Computed values

At the rev-vdW-DF2 level, the band of the Si-O stretch of OH bonded to Hf and Si (one mode per cell) at the reacting site before the step O-HfCl3* + H → O-HfCl2* + HCl (earlier: HfCl4 binds at O-H and loses Cl as HCl) on α-cristobalite SiO₂(101) with a single-silanol density of 4.9 nm⁻² (A_cell = 1.6 nm²) shows a mean length of the stretching bonds of 1.688 Å.